First-principles data

orthorhombic tin telluride SnTe (Pnma, no. 62) | vdW-DF-cx | formation energy -0.3 eV/atom [experiment: SnTe (cubic, Fm-3m): formation enthalpy -61.1 kJ/mol, or -0.317 eV/atom]
orthorhombic SrPtCd intermetallic (Pnma, no. 62) | DFT (r2SCAN) | mean absorption of a small sphere in water from 700 to 1350 nm 6.8 μm² per μm³ | mean absorption of a small sphere in water from 400 to 700 nm 21.0 μm² per μm³
tetragonal RbSCN (P4/nmm, no. 129) | r²SCAN+rVV10 | volume 24 Å³/atom
hexagonal barium thorium palladium phosphide BaTh2Pd3P3 (P-6m2, no. 187) | DFT (r2SCAN) | magnetic moment 0.0 μB/atom
lanarkite (Pb2O(SO4)) | hybrid DFT (HSE06) | calculated band gap 4.2 eV
Sb2O3 (Iba2) | hybrid DFT (HSE06) | calculated band gap 3.0 eV [experiment: Sb2O3 (senarmontite, Fd-3m): band gap 4.2 eV]
Na3SCl (R3c) | hybrid DFT (HSE06) | calculated least direct gap 3.55 eV
tetragonal HgGaBSe4 (I-4, no. 82) | r²SCAN, of the electrons alone, at long wavelengths | birefringence 0.246 | refractive index 2.908
cubic rubidium thallium lutetium fluoride Rb2TlLuF6 (Fm-3m, no. 225) | DFT (r2SCAN) | formation energy -3.3 eV/atom
hexagonal Al(IO3)3 (P63, no. 173) | DFT (r2SCAN) | density 4.95 g/cm³ | energy above competing phases -49 meV/atom | cohesive energy 3.40 eV/atom
trigonal Ta2PSe2 (P-3m1, no. 164) | optB86b-vdW | density 9.07 g/cm³ | states at Fermi level 0.377 per eV per atom
Hf2SnGeTe2 (P-4m2) | r²SCAN+rVV10 | energy above competing phases 35 meV/atom | states at Fermi level 0.13 per eV per atom
Al4Sb2O9 (R-3) | DFT (r2SCAN) | volume 13 Å³/atom
orthorhombic rubidium sodium tantalum oxide RbNaTa2O6 (Pmm2, no. 25) | DFT (PBEsol) | electronic permittivity 5.36 | lowest optical vibration at Γ 46 cm⁻¹ | highest vibration at Γ, with the longitudinal shift 884 cm⁻¹ | frequency of Na in step with its own copies 116 cm⁻¹
monoclinic Cs2S2O5 (P21/m, no. 11) | r²SCAN+rVV10 | volume 20 Å³/atom
monoclinic InB5O8(OH)2 (C2, no. 5) | DFT (r2SCAN) | magnetic moment 0.0 μB/atom